Simulation summary

Q: What does harmonic transition-state theory on rev-vdW-DF2 give for the reaction Ti(CH3CH(CH3)O)4* → Ti(CH3CH(CH3)O)3(CH3C(CH3)O)* + H* on Si-terminated C54-TiSi2(111) precovered with 17.6 Ti per nm² (surface cell area 1.82 nm²) (remark: this method missed its lab check on clean surfaces' barriers; an adsorbed state may be short-lived; the surface itself rearranges; only an estimate, as no saddle converged; may be too fast, as any rise to the separated fragments isn't counted)?
A: The log10(k_1/s⁻¹), forward step, T = 200 °C is 9.4, the log10(k_1/s⁻¹), forward step, T = 300 °C is 9.9 and the log10(k_1/s⁻¹), forward step, T = 400 °C is 10.3.

Task: estimate the r2SCAN result for missing O atom with N added, near the boundary of amorphous HfO2 on amorphous SiO2 (depth in a-HfO2 = 5.5 Å, relative to interface 1) (remark: one site in one model; the defect moves or rebonds away from this site; includes a wider rearrangement of the stack; an unsure charge correction; the same calculation in HSE06 missed its lab check).
Answer: E(+4/0) − E_V, with E_V of amorphous HfO2 1.40 eV

Task: estimate the PBEsol result for polar orthorhombic (Pca21) HfO2 with Y on 6.25% of the cation sites and compensating vacancies on 1.56% of the O sites, with the dopants filling adjacent cation planes in turn, normal to the polar phase's b axis (stress-free, Hf30Y2O63 cell) (remark: not checked against measurements).
Answer: arithmetic mean of the Voigt and Reuss bulk moduli 209 GPa and G_H 104 GPa

Q: What does r²SCAN molecular dynamics give for one impact of a neutral 25 eV Cl atom on fluorinated monoclinic HfO2(-111), with 18.3 F per nm² (incident along the normal, aimed at a point 0.1 Å from the highest Hf atom, on a line that passes 0.54 Å from F 1.8 Å above the top and 0.10 Å from Hf at the top, slab at 0 K, depths below the host's highest atom, negative above it) (remark: one trajectory, not a mean)?
A: The projectile depth position (t = 35 fs) is -1.95 Å, the projectile depth position (t = 48.3 fs) is -1.68 Å, the projectile depth position (t = 79.5 fs) is -1.95 Å, the projectile depth position (t = 123.1 fs) is -1.89 Å, the projectile depth position (t = 149 fs) is -1.98 Å and the projectile depth position (t = 221 fs) is -2.07 Å.